Calculated properties

## Ti2NbSb, (110) film, about 10 Å thick (on the ordered crystal's own axes)
DFT-HSE06 results
calculated band gap: 0.0 eV

## Ba$_{3}$Ag$_{3}$Al$_{2}$CdGe$_{6}$ in F222
DFT (LDA) results
density of states within about 0.4 eV of the Fermi level: 0.298 states/eV per atom

## Co$_{2}$Hf$_{3}$Si$_{4}$ in C2/m
DFT-PBEsol results
elastic Debye temperature: 436.3 K

## tantalum triselenide (TaSe$_{3}$) in P2$_{1}$/m, two-dimensional (2D) nanosheet, 2L
rev-vdW-DF2 results
density of states within about 0.2 eV of the Fermi level: 0.134 states/eV per atom

## Hf$_{4}$AlC$_{3}$ in P6$_{3}$/mmc, N$_\text{C}$ defect (site 1 of 2), doped with 16.7% nitrogen
r²SCAN-L results
density of states within about 0.4 eV of the Fermi level: 0.276 states/eV per atom

## Ni$_{2}$ZrGe$_{2}$ in P4/nmm
DFT (LDA) results
density of states within about 0.4 eV of the Fermi level: 0.542 states/eV per atom

## BiTeO$_{4}$ in C2, Ge$_\text{Bi}$ defect (site 3 of 3), 1 in every 4 substituted
DFT-r2SCAN results
net spin moment of the cell: 0.999 μB
largest spin moment on one atom: 0.205 μB

## La$_{2}$FeMoCu$_{2}$Al$_{10}$ in C2
MGGAC results
remark: doubtful
magnetic moment: 0.1 μB per atom

## Cd$_{6}$SO$_{5}$ in R3
DFT-PBEsol results
energy of mixing from CdO and CdS in the P63mc structure: 23.59 meV/atom

## bixbyite indium(III) oxide in Ia$\bar{3}$, Fe$_\text{In}$ defect (site 1 of 2), 1 in every 16 substituted
r²SCAN+rVV10 results
net spin moment of the cell: 5 μB
largest spin moment on one atom: 4.109 μB

## ZrTe2 in C2/m, (010) surface, 7.7 Å film
vdW-DF3-opt1 results
work function: 5.1 eV

## NiIn$_{2}$Te$_{4}$ in I$\bar{4}$, neutral Te$_\text{In}$ defect (site 1 of 2), calculated in a cell of 35 atoms
DFT-PBEsol results
density of states within about 0.4 eV of the Fermi level: 0.638 states/eV per atom